Simulation summary

## ferroelectric LiTaO3 in R3c, Se on O's site
HSE06 hybrid DFT results
minimum Se–O interatomic distance in charge state +4: 1.79 Å
displacement of Se from the lattice site in charge state +4: 1.62 Å
minimum Se–O interatomic distance in charge state +2: 1.84 Å
displacement of Se from the lattice site in charge state +2: 0.77 Å
minimum Se–Li interatomic distance in charge state 0: 2.24 Å
displacement of Se from the lattice site in charge state 0: 0.49 Å